First-principles data

crystal & symmetry & system & functional & remark & result \\
\hline
rhombohedral GaVC2 & R3m, no. 160 & on the lattice of AlVC2 & DFT-PBEsol & - & hole mass (harmonic mean over directions) 0.852 m_e \\
SnSi5C6 & C2 & - & DFT-PBEsol & - & hole mass (harmonic mean over directions) 0.518 m_e \\
trigonal Al3PAsSb & P3m1, no. 156 & at 6 GPa & PBE+D2 & - & hole mass (harmonic mean over directions) 0.261 m_e \\
β-Li3Sb & - & -1.2% biaxial strain in the (111) plane & DFT-PBEsol & - & hole mass (harmonic mean over directions) 0.282 m_e; energy relative to the unstrained cell 1.817 meV/atom; mean in-plane stress, positive in tension -1.297 GPa \\
Zn5SSe2Te2 & Imm2 & - & DFT (LDA) & - & hole mass (harmonic mean over directions) 0.208 m_e \\
rhombohedral PbBi2TiO6 & R3, no. 146 & +2% biaxial strain in the (0001) plane, other dimensions held & DFT-PBEsol & doubtful & hole mass (harmonic mean over directions) 1.000 m_e \\
orthorhombic Pb3ZrTi2O9 & Cmmm, no. 65 & at 4 GPa & DFT (r2SCAN) & - & hole mass (harmonic mean over directions) 0.490 m_e \\
monoclinic HfGe2SiO8 & Pm, no. 6 & - & DFT (r2SCAN) & - & hole mass (harmonic mean over directions) 1.537 m_e \\
monoclinic Na2Zn2O3 & P2_1/c, no. 14 & -3.6% biaxial strain in the (100) plane, other dimensions held & mBJ & - & hole mass (harmonic mean over directions) 1.302 m_e \\
orthorhombic Cs2Pb2Cl3Br3 & Pmmm, no. 47 & +1.6% uniaxial strain along [010] & DFT (LDA) & - & hole mass (harmonic mean over directions) 0.156 m_e \\
monoclinic LaAs3O8 & Cm, no. 8 & - & DFT-PBEsol & doubtful & hole mass (harmonic mean over directions) 3.485 m_e \\
trigonal Cd4Pb2S3Se3 & P3m1, no. 156 & - & revTPSS & - & hole mass (harmonic mean over directions) 0.884 m_e \\
Cs2Se3 & Cmc21 & - & GLLB-SC & - & hole mass (harmonic mean over directions) 3.069 m_e \\
trigonal Sn2ZrS6 & P-3m1, no. 164 & - & GLLB-SC & doubtful & hole mass (harmonic mean over directions) 0.890 m_e \\
famatinite-type Ga3AlAs4 & - & +3% uniaxial strain along [100], other dimensions held & rev-vdW-DF2 & - & hole mass (harmonic mean over directions) 0.070 m_e \\
monoclinic W2MoS5Se & Cm, no. 8 & -2% uniaxial strain along [010] & DFT-PBE & - & hole mass (harmonic mean over directions) 0.706 m_e \\